We ran BEEF-vdW on Ni substituting for Zn in Cu3Zn (space group P63/mmc) (1 in 6) (remark: doubtful: it includes the strain energy of another functional's geometry) and found that its substitution energy is 0.36 eV.
We ran PET-OMAD-S (machine-learned potential) on Hf substituting for W (site 2 of 3) in Ta2NbW3C6 (space group Cm) (1 in 6) and found that its substitution energy is 0.65 eV.
We ran PET-OMat-S (machine-learned potential) on Li substituting for Ag (site 1 of 3) in Sr2Ag4SnGe3 (space group C222) (1 in 12) and found that its substitution energy is -0.32 eV.
When a Sr_Hf center in CdI2-type hafnium ditelluride (1 in 9) is calculated with PET-OMat-S (machine-learned potential) (remark: doubtful: it includes the strain energy of another functional's geometry), the substitution energy is 0.42 eV.
When a Sn_Pd center in B2 PdIn (1 in 16) is calculated with optB86b-vdW (remark: doubtful: it includes the strain energy of another functional's geometry), the substitution energy is 2.20 eV.
We ran PET-OMAD-S (machine-learned potential) on an As_Te center (site 3 of 8) in Cd7ZnTe8 (space group No. 156) (1 in 24) and found that its substitution energy is 1.18 eV.
When a Si_Ga center in In3GaAl2N6 (space group No. 146) (1 in 4) is calculated with PBEsol, the substitution energy is -0.38 eV.
When a Sb_Se center in stannite CZTSe (1 in 16) is calculated with WC (remark: doubtful: it includes the strain energy of another functional's geometry), the substitution energy is 1.27 eV.
When a Fe_Ga center (site 5 of 5) in ScGa5Al2N8 (space group No. 8) (1 in 10) is calculated with PBEsol, the substitution energy is 2.24 eV.
We ran PBEsol on an As_Al center in TaCo2Al (space group No. 225) (1 in 8) and found that its substitution energy is 1.54 eV.
We ran HSE06 on Pb substituting for Ge in L12 Ni3Ge (space group Pm-3m) (1 in 8) and found that its substitution energy is 1.87 eV.
When a S_O center in AgNCO (space group No. 148) (1 in 6) is calculated with SevenNet-l3i5 (machine-learned potential), the substitution energy is 0.87 eV.